DFT results

Within r²SCAN-D4//ωB97X-D3(BJ), dissociative ionization of gaseous TiCl4(PH3) into TiCl3(PH3) + Cl⁺ + 2 e⁻ by electron impact (remark: not checked against measurements) is found to have a thermochemical threshold E_th(0 K) of 16.68 eV.
Within r²SCAN + SOC + Boltzmann transport with a constant mean free path, cubic YRh2 (Fd-3m) (r2SCAN-optimized geometry) (remark: the same calculation in r2SCAN missed its lab check) is found to have an ordinary Hall coefficient R_0 in the weak-field limit at 295 K (negative for electron-like carriers) of 2.34 ×10⁻¹⁰ m³/C.
water-induced Si–Si bond scission in the SiF3-SiH3 cluster model of silicon in aqueous solution (associative pathway in pure water, 3 extra explicit H2O) was studied in ωB97M-V/C-PCM//B3LYP-D4 (remark: this method missed its lab check), where its G(reactant complex) − G(separated reactants) at 25 °C equals 22.0 kJ/mol, its relative Gibbs energy of TS1 (Si-O bond forming and H transfer, 25 °C, separated reactants taken as zero) equals 54.2 kJ/mol, its free energy of the adduct intermediate relative to the isolated reactants at 25 °C equals 32.9 kJ/mol, its ΔG‡ of TS2 for Si–Si scission with 3 H transfers at 25 °C, measured from the separated reactants equals 114.6 kJ/mol and its Gibbs energy ΔG of the post-reactive complex relative to the reactants at infinite separation (25 °C) equals -77.9 kJ/mol.
Al0.75Y0.25N (wurtzite, bulk) (ordered alloy with zigzag chains of the rarer cation, stress-free) was studied in r²SCAN+rVV10 (remark: not checked against measurements), where its spontaneous polarization normal to (0001) (counted from the layered hexagonal structure) equals 114.9 μC/cm².
A F–H defect pair (F_O–H_i) in quartz (silicon(IV) oxide) (P3221) (charge +1, spin 1/2, about C1 symmetry, nucleus: F with 2 Si at 1.73 to 1.79 Å, part of the defect, 3.77 Å from the atom with the most spin) was studied in r²SCAN on HSE06 geometries (remark: this charge is never the stable one), where its atomic spin population (Voronoi partitioning) equals 0.000 electrons.
As in an interstitial position in β-trisilicon tetranitride (q = +2, S = 1/2, no electron-phonon scattering, defect density 1e20 cm⁻³, orientational average) was studied in PBEsol (partly with r²SCAN force constants) + T-matrix and Boltzmann transport (remark: the same calculation in r2SCAN missed its lab check on dopants that give free carriers; the defect's scattering is probably a little low; leaves out scattering by the defect's spin or reorientation; this method makes the pure crystal's conductivity far too high; a defect's relative effect may be much too large; rough, as an atom is too loosely held to be harmonic), where its loss of lattice thermal conductivity (LTC) at 300 K equals 40 %.
the bond scission of adsorbed CH3NHC that gives CH3NC* and H* on copper (111) was studied in r²SCAN+rVV10//rev-vdW-DF2 (remark: not checked against measurements), where its surface reaction energy ΔE, each adsorbate in its own cell equals -0.10 eV.
La-doped tetragonal (P42/nmc) HfO2 with La on 6.25% of cation sites and compensating vacancies on 1.56% of O sites (ε_xx = ε_yy = 0% referred to the polar phase's (111) plane, this phase's own lowest-energy orientation, one SQS realization, Hf30La2O63) was studied in r²SCAN+rVV10 (remark: this method missed its lab check; the tetragonal cell is distorted, and is tetragonal only on average), where its one third of the trace of the static dielectric tensor at fixed strain equals 31.2, its static ε_zz at fixed strain, z along the film normal and the fourfold axis at about 55° to z equals 33.1, its smallest principal static relative permittivity, strain-clamped equals 22.8, its intermediate principal clamped static permittivity ε^S equals 29.6 and its highest principal static k value at fixed strain equals 41.3.
Within r²SCAN-D4//PBE0-D3(BJ), the gas-phase reaction AsH2(OMe) → AsH3 + HCHO (remark: not checked against measurements) is found to have a ΔH(298 K) of reaction of 67.5 kJ/mol.
Within PBE0-D3(BJ)//ωB97X-D3(BJ), gaseous NiCl2(NHMe2) (name: dichloro(dimethylamine)nickel) (remark: not checked against measurements) is found to have a vertical IE of 9.52 eV, a vertical electron affinity of 1.69 eV, an AEA of 1.80 eV and a vertical electron detachment energy of the anion of 1.95 eV.
The metal atom (of those within 4 Å) whose 1s level changes most at an O vacancy (charge +2) in amorphous multicomponent oxide with In, Ga and Zn cations in a mole ratio of 4:1:1 was studied in r²SCAN ΔSCF (remark: not checked against measurements; a learned potential made the glass; most sites include a lasting rearrangement of the glass), where its 1σ width of the In 3d core-level shift (CLS) distribution for the 13 sites where that species is In equals 0.40 eV.
one F atom filling a single Si vacancy 2.6 Å beneath the Si/Ti-terminated (0001) facet of Ti5Si3 (fluorine relaxes away from the ideal site) was studied in BEEF-vdW on rescaled rev-vdW-DF2 geometries (remark: the same calculation in rev-vdW-DF2 missed its lab check on pure metals; reference state: run without spin, though it may be magnetic), where its segregation energy E_seg with respect to the same type of site at a depth of 5.1 Å (negative if this site is favoured) equals -0.17 eV.
W-substitutional Zn in freestanding ML 2H-WS2 was studied in HSE06 (remark: the spin is unsure; may be a broken-symmetry spin state; such sites, shapes and spins missed their lab check), where its spin magnetic moment per supercell, charge state 0 equals 0.0 Bohr magnetons and its spin magnetic moment per supercell, charge state -2 equals 0.0 Bohr magnetons.
SiFN(CH3)2(ads) → N(CH3)2(ads) + SiF(ads) on δ-Ni2Si(100) with Ni termination, axes b < a < c was studied in rev-vdW-DF2 (remark: this method missed its lab check), where its energy barrier for the surface reaction from the adsorbed initial state equals 1.12 eV.
gaseous AlH2(NEt2) (name: (diethylamido)dihydridoaluminium) was studied in CCSD(T)//ωB97X-D3(BJ) (remark: not checked against measurements), where its IP_ad equals 8.00 eV.
Within r²SCAN ΔSCF on HSE06 geometries, an O atom (bonded to 2 Ga at 1.93 to 1.99 Å and 2 Zn at 2.11 Å; 3.9 Å from the defect's centre; 3.9 Å into the amorphous InGaZnO4 from the interface) at N on O's site with added H (charge 0; 0.6 Å into the amorphous InGaZnO4 from the interface) in a stack of simulation model 2 of a non-crystalline SiO2 layer over non-crystalline InGaZnO4 (remark: atoms' shifts narrowly missed their lab check; one small model of the interface) is found to have an E_B(O 1s, with defect) − E_B(O 1s, same atom without defect) of -0.02 eV.